Calculated properties

Task: estimate the DFT-PBEsol result for orthorhombic KAsS3 (space group Immm, No. 71).
Answer: electron effective mass 0.58 m_e

Task: estimate the SCAN+rVV10 result for monoclinic Ge2SnSSe5 (space group Cm, No. 8).
Answer: formation energy -0.22 eV/atom

Q: What does hybrid DFT (HSE06) give for tetragonal ordered InAs0.25Sb0.75 (space group I-42m, No. 121)?
A: The calculated smallest direct gap is 0.258 eV.

Task: estimate the WC result for Pb4STe3 (space group P4/mmm).
Answer: calculated smallest direct gap 0.215 eV

Q: What does PBEsol+DMFT give for triclinic Cr4Al11 (space group P-1, No. 2) (at 12 GPa)?
A: The mass enhancement of the quasiparticles is 1.389.

Q: What does DFT (LDA) give for monoclinic C16H10ZnN4S4 (space group C2, No. 5) (-1% biaxial strain in the (010) plane)?
A: The hole mass (harmonic mean over directions) is 4.148 m_e.

Task: estimate the SCAN result for orthorhombic K2CuAgHf2Se6 (space group Amm2, No. 38) (remark: doubtful: it includes the strain energy of another functional's geometry).
Answer: formation energy -1.19 eV/atom

Task: estimate the PET-OMat-S (machine-learned potential) result for trigonal germanium carbide (GeC) (space group P3m1, No. 156) (at 20 GPa).
Answer: lowest optical phonon at the zone centre (negative if imaginary) 99.30 cm⁻¹

Task: estimate the PBEsol+SOC result for hexagonal ordered EuZnGe0.5Sn0.5 (space group P-6m2, No. 187).
Answer: magnetic moment 2.31 μB/atom

Task: estimate the DFT-PBEsol result for monoclinic Hf3VN (space group C2/m, No. 12).
Answer: density of states within about 0.2 eV of the Fermi level 0.781 states/eV per atom

Q: What does hybrid DFT (HSE06) give for cubic potassium cadmium fluoride?
A: The calculated smallest direct gap is 6.833 eV.

Task: estimate the DFT-PBEsol result for tetragonal TiVO4 (space group I-4m2, No. 119) (-1.5% biaxial strain in the (001) plane).
Answer: density of states within about 0.2 eV of the Fermi level 0.526 states/eV per atom, spin polarisation near the Fermi level 90.76 %, largest spin moment on one atom 0.927 μB, energy relative to the unstrained cell 4.460 meV/atom and mean in-plane stress, positive in tension -4.055 GPa